Calculations on interstitial B in Ni2Al3 (P-3m1) (another low site, B takes a site of Ni and pushes that atom out, B next to 8 Al and 3 Ni, host Ni displaced off the lattice sites, 0.23 Å from the nearest ideal Ni site) with PBEsol on rescaled r2SCAN geometries (remark: not checked against measurements; the lowest interstitial has a host atom off its site, which may take a high barrier to reach) yield an energy above the r2SCAN ground-state configuration (B coordinated by 8 Al and 3 Ni, host Ni displaced from its lattice position, ZPE not included) of 0.04 eV. With LAK on r2SCAN geometries, we obtain for an O atom (bonded to 4 In at 2.11 to 2.21 Å) in a-InGaZnO (In:Ga:Zn = 4:1:1) (defect-free, melt-quenched sample 5) (remark: such values missed their lab check; a learned potential made the glass) a ¹⁷O C_Q of 2.06 MHz. Calculations on a C atom (in C6H18N3Sn; bonded to 3 H and N; one of 6 alike) of the adsorbed product of the step Sn(NMe2)4 → Sn(NMe2)3* + NMe2* on clean TiN(100) (adsorbed at a surface density of 0.86 × 10¹⁴ per cm²) with RPBE ΔSCF on r2SCAN+rVV10 geometries (remark: its lab check passed, but had no case like this; the product may have lower forms; the hole is probably overscreened in this small cell) yield a C 1s core-level binding energy relative to EF (calibrated against one experimental peak) of 286.24 eV. Calculations on the reaction Ru(CH3)Cp(CO)2* → RuCp(CO)2* + CH3* on Ru(0001) precovered with 1.9 (Cp) per nm² (1.59 nm² cell) with optB88-vdW//rev-vdW-DF2 (remark: the same calculation in rev-vdW-DF2 missed its lab check on clean surfaces' barriers; the clean surface's value is doubtful) yield a change in apparent activation energy relative to the clean surface, both measured from the gas phase of 0.15 eV.